{"formula": "cesium barium fluoride CsBaF3", "sg": "R3c", "xc": "r2SCAN", "total (electronic + ionic) dielectric constant": 9.4}
{"formula": "La2SH4", "sg": "R-3m", "xc": "PBEsol", "total (electronic + ionic) dielectric constant": 14.1}
{"formula": "indium gallium aluminum antimonide InGaAl3Sb5", "sg": "Imm2", "xc": "PBEsol", "remark": "doubtful", "total (electronic + ionic) dielectric constant": 15.7}
{"formula": "tetragonal barium molybdate(VI)", "case": "[100] axis strained uniaxially by +1.6%", "experiment": "unstrained BaMoO4 (I41/a): static permittivity 9.3 (ceramic, microwave frequency)", "xc": "PBEsol", "total (electronic + ionic) dielectric constant": 10.2}